Simulation summary

When the band of the Si-O stretch of OH bonded to Si (mixed with the bend of OH bonded to Si; motion of the slab's own bonds; the lower in wavenumber of 2 such; one mode per cell) at the reacting site after the step Hf-O-H* + ZrCl4 → Hf-O-ZrCl3* + HCl (earlier: HfCl4 binds at O-H and loses Cl as HCl, then H2O replaces the grafted group's Cl with OH, releasing HCl (three times)) on SiO<sub>2</sub>(101) (α-cristobalite, 4.9 single silanols/nm²) (A<sub>cell</sub> = 1.6 nm²) is calculated with GGA-PBEsol (remark: not checked against measurements; the product may have lower forms), the out-of-plane IR intensity per cell is 14 km/mol.
When the band of the twist of CH2 bonded to two C (one mode per cell) at the reacting site after the step Si-H* + Si(nPr)(OMe)3 → Si-Si(nPr)(OMe)2* + MeOH on Si(100)-(2×1), with one H on each dimer atom (1.2 nm² cell) is calculated with GGA-PBEsol (remark: not checked against measurements; the product may have lower forms), the out-of-plane IR intensity per cell is 0.0 km/mol.